r2SCAN gives Ni dissolved in ZrC in No. 225 (chemical potentials bounded by the elemental phases or spontaneous vacancy formation, competing compounds not considered) (remark: this method missed its lab check) an equilibrium activation energy Q for diffusion via C vacancies in the Zr-rich limit, measured from its lowest-energy site of 2.54 eV and a C-rich equilibrium activation enthalpy of diffusion via V_C, with its most stable site as the zero of energy of 3.68 eV.
r2SCAN gives dissolved Ge in MoC in P-6m2 (rich limits set by the pure elements or spontaneous vacancies, ignoring other compounds) (remark: this method missed its lab check) an equilibrium activation energy Q for diffusion via C vacancies in the Mo-rich limit, measured from its lowest-energy site of 4.33 eV and a C-rich equilibrium activation enthalpy of diffusion via V_C, with its most stable site as the zero of energy of 4.76 eV.